Calculations on an O atom (bonded to 2 In, 1 Ga and 1 Zn; 3.53 Å from the defect) at an O vacancy (charge 0; the missing O was bonded to 3 In and 1 Ga; nearest metals In at 1.6 Å, In at 2.2 Å, In at 2.5 Å, Ga at 2.6 Å and Zn at 3.4 Å) in a-InGaZnO₄ at a low density of 4.75 g/cm³ with LAK on r2SCAN geometries (remark: such values missed their lab check; a learned potential made the glass) yield a quadrupole coupling C_Q of ¹⁷O of -1.86 MHz.
With harmonic transition-state theory on optB88-vdW//rev-vdW-DF2, we obtain for the reaction Al(N(CH3)2)* → Al* + N(CH3)2* on Mo(111) (remark: the same calculation in rev-vdW-DF2 missed its lab check on barriers) a log10 of the forward rate constant in s⁻¹ (200 °C) of 9.3, a log10 of the forward rate constant in s⁻¹ (300 °C) of 10.0, a log10 of the forward rate constant in s⁻¹ (400 °C) of 10.5 and a log10 of the backward rate constant in s⁻¹ (300 °C, per site at unit coverages) of 9.2.